Computed values

Task: estimate the r²SCAN+rVV10 result for the etch step *AsH2 + *AsH → *As + AsH3(g) (AsH3 forming from AsH2 and a neighbouring AsH; once the site has reacted with 3 HCl) on bare GaAs(110) slab (simulation cell of 1.35 nm²).
Answer: As-H distance at the transition state (a bond that the reaction forms) 1.91 Å, scissile As–H bond length in the transition structure 1.76 Å, As-Ga bond length at the saddle point, shorter of two broken bonds 2.51 Å, As-Ga bond length at the saddle point, longer of two broken bonds 3.38 Å and lower limit on the imaginary-mode frequency ν<sub>i</sub> at the saddle point 746 cm-1